Compound, Case, Theory, Remark, Result
"thermal ALD of MoSi2 on Mo/Si-terminated tetragonal MoSi2(110) from Mo(N(CH3)2)4, then SiH3Cl", "doses: 10 Pa for 2 s then 100 Pa for 10 s, with 5 s purges", a mean-field microkinetic model on rev-vdW-DF2 (worse than guessing on published processes), "this model missed its lab check; growth from the precursor alone may be false; the model has no sink for the precursor's carbon, so any that stays limits growth; some by-products' volatility is assumed; saturation is unsure, as dense layers rebuild the surface; unlimited, CVD-like growth from an endless supply of gas, with solid C favoured; the precursor alone deposits more if its residues can form a compound; not yet steady", "net GPC (Mo, 300 °C) 1.1 atoms/nm²; net GPC (Si, 300 °C) 2.2 atoms/nm²"
"thermal ALD of Mo5Si3 on Si-terminated Mo5Si3(110) from MoBr4, then SiH2I2", "doses: 10 Pa for 2 s then 100 Pa for 10 s, with 5 s purges", a mean-field microkinetic model on r2SCAN+rVV10//rev-vdW-DF2 (worse than guessing on published processes), "this model missed its lab check; growth from the precursor alone may be false; some by-products' volatility is assumed; no growth of Mo5Si3; that may be false, as this functional puts deposition too far uphill", "net GPC (Mo, 100 °C) 0.00 atoms/nm²; net GPC (Si, 100 °C) 0.00 atoms/nm²; net GPC (Mo, 200 °C) 0.00 atoms/nm²; net GPC (Si, 200 °C) 0.00 atoms/nm²; net GPC (Mo, 300 °C) 0.00 atoms/nm²; net GPC (Si, 300 °C) 0.00 atoms/nm²"